Calculated properties

Within r2SCAN+rVV10, MnZnBaSe₃ (Cmcm, orthorhombic) is found to have a vibrational free energy (50 K) of 22 meV/atom, a vibrational free energy (100 K) of 16 meV/atom, a vibrational free energy (200 K) of -10 meV/atom, a vibrational free energy (298 K) of -47 meV/atom, a vibrational free energy (600 K) of -206 meV/atom and a vibrational free energy (1000 K) of -475 meV/atom.
BiS2 (P21) was studied in r2SCAN+rVV10 and r2SCAN, where its largest longitudinal e equals 0.39 C/m², its largest longitudinal d equals 5.7 pC/N, its largest shear d equals 7.0 pC/N, its size of hydrostatic d equals 5.0 pC/N, its largest longitudinal g equals 28.7 mV m/N and its largest thickness coupling k2 equals 1.0 %.
Sn₂TiCa₂O₈ (C2/m, monoclinic) was studied in r²SCAN, where its energy above hull equals 63 meV/atom, its cohesive energy equals 5.59 eV/atom, its density equals 4.74 g/cm³ and its formation energy with spin-orbit coupling equals -2.652 eV/atom.
ordered W₀.₂₅Mo₀.₇₅Te₀.₅Se₀.₅S (P3m1, trigonal) was studied in r2SCAN+rVV10 (remark: may be too low, without LO-TO splitting), where its highest phonon frequency equals 450 cm-1.